Calculated properties

r2SCAN predicts that V5GaB2 (space group #140) has a L* (CIELAB colour) of 77, an a* value of 0.00, a CIELAB yellow-blue coordinate b* of 0.00 and a chroma C* of 0.00.